Compound  Symmetry  System  Functional  Remark  Result
MgCl<sub>2</sub>(10-14)  -  ligand transfer Cl* + Hacac → acac* + HCl, which hands acac to a top Mg atom (originally bonded to 5 Cl), in-plane supercell area: 1.56 nm2  r2SCAN+rVV10  not checked against measurements; includes a rearrangement after desorption  ΔE<sub>des</sub> of the gaseous product -0.31 eV
complex of two neighboring same-plane Se vacancies in a suspended monolayer of puckered SnSe  -  -  r2SCAN+rVV10  such values missed their lab check  charge-state transition level (+1/0) referenced to the VBM 0.36 eV; charge-state transition level (+1/0) under the CBM 1.03 eV; Fermi-level position of the +1/0 charge-state transition, with the vacuum level as zero -4.29 eV
4H-SiC  P63mc  F on C's site, 4H polytype, hexagonal (h) C site, charge +1, F relaxed off the site, no free-carrier scattering, 1e20 defects/cm³, averaged over directions  HSE06 (partly with r2SCAN force constants) + T-matrix and Boltzmann transport  the same calculation in r2SCAN missed its lab check on dopants that give free carriers; the defect's scattering is probably a little low; from a small supercell, whose images affect the defect strongly  thermal conductivity (lattice part, 200 K) 265 W/m-K; thermal conductivity (lattice part, 400 K) 127 W/m-K; thermal conductivity (lattice part, 600 K) 89.3 W/m-K
H<sub>2</sub>O on a GaN(0001) slab with 75% as many Cl as top Ga atoms  -  0.95 intact molecules per nm²  ωB97M-V//r2SCAN+rVV10  not checked against measurements; distant slab atoms move, so it may depend on the cell's size; the slab has an unscreened polarization field  E<sub>slab</sub>+ads − E<sub>slab</sub> − E<sub>ads</sub>,free -1.01 eV
amorphous In-Ga-Zn-O (In:Ga:Zn = 2:1:3)  -  In atom (bonded to 5 O and 1 H; to 5 O without the defect; 2.20 Å from the defect) at an O vacancy holding one H (charge -1; as H on metal; the missing O was bonded to 1 In, 2 Ga and 1 Zn; nearest metals Ga at 1.3 Å, In at 1.7 Å, Zn at 2.7 Å, Ga at 3.1 Å and Zn at 3.3 Å)  r²SCAN  not checked against measurements; a learned potential made the glass; metals trap two of the electrons, and in HSE06 such forms are almost never as stable as charge +1; without the cell's charged background, about 0.2 eV higher per unit of positive charge; with the core hole its sign may differ  initial-state In 1s core-level binding energy shift relative to the In average in the defect-free film 0.10 eV; defect-induced initial-state shift in the In 1s binding energy of the same atom -0.06 eV
a single Pt adatom on Cu(111)  -  -  PBEsol  the same calculation in r2SCAN+rVV10 missed its lab check on barriers  lowest hopping diffusion barrier 0.050 eV
O vacancy in an m-HfO<sub>2</sub>(010) stack contacted on both sides by W(110) electrodes  -  1.7 Å from the outermost atomic plane of the electrode at interface 1, coordinated by 1 Hf and 2 W, 9.4×10¹³ cm⁻²  LAK  one site in one model; only its sign was checked against measurements  shift of the metal/oxide barrier for electrons (positive toward higher effective work function) 0.02 eV
gas-phase dissociation AcOnBu → CH3CH2CH2CH2O + CH3CO  -  parent molecule: butyl acetate  PBE0-D3(BJ)//ωB97X-D3(BJ)  not checked against measurements  bond dissociation energy at 0 K 4.09 eV
the aqueous cleavage of the Si-N bond of Si(NHSiH3)2(OH)-NHSiH3 (a cluster model of silicon nitride) by water (helped by ethylenediamine)  -  3 further explicit waters, etchant at 1 mol/L, associative path  PBE0-D3(BJ)/SMD//B3LYP-D4  this method missed its lab check  Gibbs free energy change from the separated reactants to the product complex at 25 °C -11.4 kJ/mol
180° domain wall on the (010) plane of Pca2_1 Zr<sub>0.75</sub>Hf<sub>0.25</sub>O<sub>2</sub>  -  with the tetragonal pattern kept and the polar layers in register, cations ordered with one Hf in each 12-atom cell  r2SCAN+rVV10  -  mean Hf bond length in the bulk-like region of a domain 2.144 angstrom; mean Zr bond length in the bulk-like region of a domain 2.160 angstrom; mean bond length of Hf at the wall 2.157 angstrom; mean bond length of Zr at the wall 2.179 angstrom; average Zr bond length at the saddle point of domain-wall motion 2.191 angstrom; average Hf bond length at the saddle point of domain-wall motion 2.175 angstrom
elementary step C<sub>2</sub>H<sub>4</sub>* + O* → CH<sub>2</sub>CH* + OH* on Co(0001)  -  -  r2SCAN+rVV10//rev-vdW-DF2  not checked against measurements  surface reaction energy ΔE, each adsorbate in its own cell 0.28 eV
amorphous In-Ga-Zn-O (In:Ga:Zn = 5:1:3)  -  In atom (bonded to 5 O; to 6 O without the defect; 2.24 Å from the defect) at an O vacancy (charge 0; the missing O was bonded to 3 In and 1 Zn; nearest metals Zn at 1.6 Å, In at 2.0 Å, In at 2.2 Å, In at 2.4 Å and In at 3.6 Å)  r²SCAN  not checked against measurements; a learned potential made the glass; it may ionize in a larger cell; with the core hole its sign may differ  initial-state In 1s core-level binding energy shift relative to the In average in the defect-free film 0.35 eV; defect-induced initial-state shift in the In 1s binding energy of the same atom 0.36 eV
third transition state in the aqueous cleavage of the Ge-Ge bond of Ge(OH)3-GeH3 (a cluster model of germanium) by HF  -  3 further explicit waters, etchant at 1 mol/L, associative path; at this point: H transfer  B3LYP-D4/C-PCM  -  distance between the central Ge and the leaving Ge 4.161 angstrom; abs(ν<sub>imag</sub>) 720 cm^-1
EtI adsorbed on amorphous SiO2 with 4.1 F per nm²  -  0.69 intact molecules per nm²  r2SCAN+rVV10  one small patch, and a learned potential made the glass; the surface is metastable, as it has a lower form  smallest interatomic distance between non-bonded adsorbate I and surface F atoms 3.22 angstrom; maximum change in C–H bond length upon adsorption 0.002 angstrom; maximum change in I–C bond length upon adsorption 0.001 angstrom; largest change in C-C bond length on adsorption -0.001 angstrom
H-terminated Si(001)-(2×1)  -  reaction PH3(g) + H* → PH2* + H2(g) (exchange with a surface group; the two bonds swap partners) at a surface Ge atom next to Si, 2.36 nm² simulation cell  r2SCAN+rVV10  not checked against measurements  E<sub>ads</sub> before reaction (negative = bound) -0.20 eV; energy change on going from the separated reactants to the separated products -0.30 eV; reaction energy from separated reactants to adsorbed products, before desorption -0.33 eV; energy of desorption of the gaseous product 0.02 eV
reaction CoClBr(g) → CoCl(g) + Br(g)  -  -  r2SCAN-D4//ωB97X-D3(BJ)  not checked against measurements  bond dissociation energy at 0 K 3.79 eV